{"compound": "ordered In₀.₅Ga₀.₅N", "space_group": "Pmc2₁, No. 26", "system": "oxygen interstitial defect (Oᵢ)", "method": "r2SCAN", "binding energy of a single interstitial O atom [eV]": -0.42, "ΔV_rel(O_i) [Å3]": 9.4, "change in the cell's net magnetic moment due to a single oxygen interstitial [μB]": 0.00}
{"compound": "RbYS₄", "space_group": "P4/nbm, No. 125", "system": "(001) surface", "method": "r²SCAN+rVV10", "E_surf [J m-2]": 0.50}
{"compound": "Au3GaAl2", "space_group": "P21/m", "method": "r2SCAN", "cell volume per atom [Å³ per atom]": 17.2}
{"compound": "NiZnAl4", "space_group": "I41/amd", "method": "r2SCAN", "enthalpy of formation [eV atom⁻¹]": -0.27}
{"compound": "Tl2Te3", "space_group": "C2/c", "system": "(11-1) surface", "method": "r2SCAN", "E_surf [J m-2]": 0.17}
{"compound": "Mn₁₃Fe₂", "space_group": "P-42₁m, No. 113", "method": "r2SCAN", "cell volume per atom [Å³ per atom]": 13.7}
{"compound": "PbLa2Se4", "space_group": "I-42d", "system": "start: r²SCAN", "lab value": "PbLa2Se4 (I-43d): band gap = 1.26 eV (p-type)", "method": "G₀W₀@r²SCAN", "smallest direct energy gap from single-shot GW with r²SCAN orbitals and eigenvalues [eV]": 2.59, "minimum direct gap minus fundamental gap from G0W0 on top of r2SCAN [eV]": 0.08}
{"compound": "TaPd8", "space_group": "I4/mmm", "method": "r2SCAN", "cell volume per atom [Å³ per atom]": 15.1}
{"compound": "Ca2Ni3Rh", "space_group": "R-3m", "method": "r²SCAN+rVV10", "total magnetic moment per atom [μB per atom]": 0.06}
{"compound": "FeCo6Ga5", "space_group": "Cmmm", "method": "r2SCAN", "bulk modulus [GPa]": 181}
{"compound": "La₁₆MgPd₁₅Sb₃₂", "space_group": "I-42m, No. 121", "system": "(110) surface", "method": "r²SCAN+rVV10", "E_surf [J m-2]": 1.06}
{"compound": "Sr₂ZnO₃", "space_group": "C2/c, No. 15", "method": "HSE06", "computed energy gap [eV]": 4.16}
{"compound": "ThNi₂Si₂", "space_group": "I4/mmm, No. 139", "method": "r2SCAN", "total magnetic moment per atom [μB per atom]": 0.00}
{"compound": "ε1-Cu3Ge", "space_group": "Pmmn", "system": "(001) surface", "method": "PET-MAD, on structures that it relaxed and DFT didn't", "remark": "on (001), with the saddle 0.05 eV below the gas", "MLIP activation barrier Ea for H₂S dissociation from the gas phase at MLIP-optimized geometries [eV]": 0.00}
{"compound": "monoclinic scandium(III) oxide", "system": "copper-on-scandium substitution (Cu_Sc)", "method": "r²SCAN, against HSE06's band edges", "donor ionization energy [eV]": 4.41, "acceptor level above the VBM [eV]": 1.93, "ionization energy of the deepest defect level, measured from the nearer band edge [eV]": 1.93}
{"compound": "Ba₂CdSe₃", "space_group": "Pnma, No. 62", "method": "r²SCAN+rVV10, averaged at 300 K", "average effective mass of holes [m₀]": 1.18}
{"compound": "ZrTa₂C₃", "space_group": "Immm, No. 71", "method": "r2SCAN", "enthalpy of formation [eV atom⁻¹]": -0.82}
{"compound": "BiInS2", "space_group": "R-3m", "system": "neutral S vacancy, S-rich", "method": "r2SCAN", "defect formation enthalpy ΔHf [eV]": 1.60}
{"compound": "Ni₃O(OH)₄", "space_group": "P-3m1, No. 164", "system": "(10-10) surface", "method": "r²SCAN+U+rVV10", "E_surf [J m-2]": 0.97}
{"compound": "VNi₁₅Ge₄", "space_group": "P4/mmm, No. 123", "system": "(111) surface, without spin polarization", "method": "r2SCAN", "E_surf [J m-2]": 2.30}
{"compound": "Mn₂NbS₆", "space_group": "C2/m, No. 12", "method": "r²SCAN+rVV10", "E_exfol [meV/Å^2]": 20.8, "exfoliation energy without dispersion correction [meV/Å^2]": 3.77}
{"compound": "BaPd3Zn2", "space_group": "P6/mmm", "system": "neutral Ba vacancy, Ba-rich", "method": "r2SCAN", "defect formation enthalpy ΔHf [eV]": 2.76}
{"compound": "ZrCuSiP", "space_group": "P4/nmm", "system": "(111) surface", "method": "r2SCAN", "E_vac − EF [eV]": 4.16}
{"compound": "ordered Mg₀.₈Hg₀.₂S", "space_group": "I-4, No. 82", "method": "DD-RSH-CAM with spin-orbit coupling", "computed energy gap [eV]": 4.27}